* SrAsP2 (space group P-1, #2): DFT-PBEsol shear modulus (Hill average) 27.03 GPa, Young's modulus (Hill average) 68.58 GPa, Poisson's ratio (Hill average) 0.269, longitudinal speed of sound in a polycrystal 4.573 km/s, transverse speed of sound in a polycrystal 2.572 km/s, elastic Debye temperature 300.4 K
* Au3InSbBi (space group P2_1/m, #11): PET-OMAD-S (machine-learned potential) (remark: doubtful: it relaxed to a cell whose proportions differ from the given one's by over 8%) shear modulus (Hill average) 17.74 GPa, Young's modulus (Hill average) 49.44 GPa, Poisson's ratio (Hill average) 0.394, longitudinal speed of sound in a polycrystal 2.792 km/s, transverse speed of sound in a polycrystal 1.169 km/s, elastic Debye temperature 140.3 K
* Zr-Ti-Pt compound Zr2TiPt9 (space group P-3m1, #164): EAM (force field) shear modulus (Hill average) 14.30 GPa, Young's modulus (Hill average) 41.65 GPa, highest zone-centre vibration of the computed cell 224.6 cm⁻¹, energy of mixing from TiPt3 and ZrPt3 in the Pm-3m structure -2.249 meV/atom, Poisson's ratio (Hill average) 0.456, longitudinal speed of sound in a polycrystal 3.289 km/s
* hexagonal WSi2 (space group P6_222, #180): DFT-PBEsol shear modulus (Hill average) 157.4 GPa, Young's modulus (Hill average) 386.1 GPa, elastic constant C11 452.7 GPa, elastic constant C12 87.51 GPa, elastic constant C13 149.1 GPa, elastic constant C33 441.0 GPa; vs measured: WSi2 (I4/mmm): shear modulus = 204 GPa, Young's modulus = 468 GPa
* CaPdO3 (calcium palladium oxide) (space group Cmcm, #63): MACE-MPA-0 (machine-learned potential) shear modulus (Hill average) 64.90 GPa, Young's modulus (Hill average) 167.6 GPa, Poisson's ratio (Hill average) 0.292, longitudinal speed of sound in a polycrystal 6.296 km/s, transverse speed of sound in a polycrystal 3.415 km/s, elastic Debye temperature 501.0 K
* Ta-Ag-Pt compound TaAg6Pt2 (space group Immm, #71): PET-OMAD-S (machine-learned potential) shear modulus (Hill average) 44.01 GPa, Young's modulus (Hill average) 119.9 GPa, highest zone-centre vibration of the computed cell 184.9 cm⁻¹, Poisson's ratio (Hill average) 0.362, longitudinal speed of sound in a polycrystal 3.845 km/s, transverse speed of sound in a polycrystal 1.787 km/s
* Sr3PbTe4 (space group P4/mmm): PET-OMAD-S (machine-learned potential) shear modulus (Hill average) 19.95 GPa, Young's modulus (Hill average) 50.04 GPa, elastic constant C11 60.44 GPa, elastic constant C12 34.41 GPa, elastic constant C13 7.50 GPa, elastic constant C33 85.84 GPa
* Zr-Hf-Ta-Co compound ZrHf2Ta2Co (space group I-4m2, #119): SevenNet-0 (machine-learned potential) (remark: doubtful: it relaxed to a cell whose proportions differ from the given one's by over 8%) shear modulus (Hill average) 7.65 GPa, Young's modulus (Hill average) 22.54 GPa, highest zone-centre vibration of the computed cell 140.2 cm⁻¹, Poisson's ratio (Hill average) 0.473